formula; symmetry; system; method; remark; result
monoclinic HfO2; P21/c; vacancy of O, charge 0, on the O site with 4 Hf at 2.14 to 2.25 Å; r²SCAN; the vacancy's electrons may be shared out unevenly; "partial charge q from Bader analysis of one Hf atom 2.1 Å away from the defect center, the lower in signed value of 2 types there 2.03 e; partial charge q from Bader analysis of one Hf atom 2.1 Å away from the defect center, the higher in signed value of 2 types there 2.38 e; partial charge q from Bader analysis of one Hf atom 2.2 Å away from the defect center, the lower in signed value of 2 types there 2.43 e; partial charge q from Bader analysis of one Hf atom 2.2 Å away from the defect center, the higher in signed value of 2 types there 2.49 e; partial charge q from Bader analysis of one O atom 2.5 Å away from the defect center, the lower in signed value of 2 types there -1.37 e; partial charge q from Bader analysis of one O atom 2.5 Å away from the defect center, the higher in signed value of 2 types there -1.31 e"
monoclinic HfO2(001) between TiN(111) electrodes; -; "Hf atom (bonded to 6 O at 1.99 to 2.36 Å; 2.7 Å into the monoclinic HfO2(001) from the electrode's outer plane) in a stack"; r²SCAN; one small model of the interface; "q_Bader(Hf) in the ground state 2.53 e; core-hole-induced increase in on-site electron occupation for bands within about 1 eV of E_F 0.69"
OH-terminated α-cristobalite SiO₂(101) bearing 4.9 single Si–OH groups per square nanometer; -; "Hf atom (in C4H11HfO3; bonded to 3 O, and to 2 O of the surface) of the adsorbed product of the step O-Hf(OEt)3* + H2O → O-Hf(OH)(OEt)2* + EtOH (earlier: Hf(OEt)4 monomer binds at O-H and loses OEt as EtOH), surface concentration Γ = 0.61 nm⁻²"; r2SCAN on r2SCAN+rVV10 geometries; the product may have lower forms; "ground-state q_Bader(Hf) 2.60 e; Bader charge of Hf with the core hole (hole charge included) 2.75 e; core-hole-induced increase in the adsorbate's Bader electron count (overestimates CT) 0.28"
HZO; Pc; pair made of an interstitial hydrogen atom and interstitial oxygen (Hᵢ–Oᵢ), polar orthorhombic, layer-by-layer Hf/Zr ordering on (001), defect charge -3; r²SCAN; -; "QTAIM charge of a single Hf atom 2.6 Å away from the defect centre 2.62 e; QTAIM charge of a single O atom 2.7 Å away from the defect centre -1.33 e; QTAIM charge of a single O atom 2.8 Å away from the defect centre -1.32 e; QTAIM charge of a single Hf atom 2.8 Å away from the defect centre 2.60 e; QTAIM charge of a single O atom 2.9 Å away from the defect centre -1.32 e; QTAIM charge of a single O atom 3.2 Å away from the defect centre -1.31 e"
beta-Si₃N₄ (0001) (clean surface); -; "Hf atom (in Cl3Hf; bonded to 3 Cl, and to 3 N of the surface) of the adsorbed product of the step HfCl4 → HfCl3* + Cl*, surface concentration Γ = 0.67 nm⁻²"; r2SCAN on r2SCAN+rVV10 geometries; "the surface is metastable, as it has a lower form; the product may have lower forms"; ground-state q_Bader(Hf) 2.38 e
ruthenium metal; P6₃/mmc; substitutional hafnium (Hf_{Ru}); r²SCAN; -; "q_Bader(Hf) 1.61 e; atomic magnetic moment of hafnium 0.0 Bohr magnetons; relaxation volume 6.3 Å^3; minimum Hf-Ru distance 2.70 angstrom"
clean Si(100)-p(2×2) surface with asymmetric dimers; -; Hf atom (bonded to 4 Cl, and to 2 Si of the surface) of intact adsorbed HfCl4, surface concentration Γ = 0.85 nm⁻²; r2SCAN on r2SCAN+rVV10 geometries; "at best metastable, as a reacted form is lower; less sure, as electrons probably drifted into a level that the hole pulls down"; "Bader charge of Hf with the core hole (hole charge included) 2.00 e; core-hole-induced increase in the adsorbate's Bader electron count (overestimates CT) 0.71"